DFT results

r²SCAN+rVV10 with HSE06 band edges run on I4/mmm K2MgH4(001) on R3m InSe(0001) finished: valence band offset Ev(K2MgH4) − Ev(InSe) = 0.865 eV, conduction band offset Ec(K2MgH4) − Ec(InSe) = 4.34 eV
r²SCAN+rVV10 with HSE06 band edges run on C2/m AlWO4(20-1) on Imma MgB7(011) finished: valence band offset Ev(AlWO4) − Ev(MgB7) = -0.922 eV, conduction band offset Ec(AlWO4) − Ec(MgB7) = -0.745 eV
r²SCAN+rVV10 with HSE06 band edges run on Fm-3m Li2S (110) on an I4/mmm Ba2ZrO4 (001) substrate, fit 2 finished: valence band offset Ev(Li2S) − Ev(Ba2ZrO4) = 0.348 eV, conduction band offset Ec(Li2S) − Ec(Ba2ZrO4) = 0.0625 eV
r²SCAN+rVV10 with HSE06 band edges run on Fm-3m SrS (100) on a P63/mmc MoSe2 (0001) substrate finished: valence band offset Ev(SrS) − Ev(MoSe2) = 0.227 eV, conduction band offset Ec(SrS) − Ec(MoSe2) = 2.24 eV